Calculated properties

With CCSD(T)//ωB97X-D3(BJ), we obtain for the gas-phase dissociation SH(NMe2) → SH + NMe2 (remark: not checked against measurements) a bond dissociation energy (BDE) at 0 K of 2.52 eV.